Simulation summary

Formula & Symmetry & Functional & Enthalpy of formation [eV/atom] \\
\hline
EuAu5Si3 & Cmcm & PBE+U & -0.26 \\